HSE06 hybrid DFT gives a vacancy of N in wurtzite AlN (space group P63mc) (charge +2, spin 1/2, about C3v symmetry, nucleus: Al with 4 N at 1.88 to 1.89 Å, 3.14 Å from the atom with the most spin) (remark: the isotropic part lacks core polarization) a principal ²⁷Al hyperfine value (smallest in size) of 8.82 MHz, a principal ²⁷Al hyperfine value (middle in size) of 8.82 MHz and a principal ²⁷Al hyperfine value (largest in size) of 9.97 MHz.
HSE06 hybrid DFT gives the O vacancy (V_O) in alpha-alumina (charge -1, spin 1/2, about C1 symmetry, nucleus: Al with 5 O at 1.83 to 2.05 Å, 3.61 Å from the atom with the most spin) (remark: this charge is never the stable one; the isotropic part lacks core polarization) a principal ²⁷Al hyperfine value (smallest in size) of 507 MHz, a principal ²⁷Al hyperfine value (middle in size) of 507 MHz and a principal ²⁷Al hyperfine value (largest in size) of 574 MHz.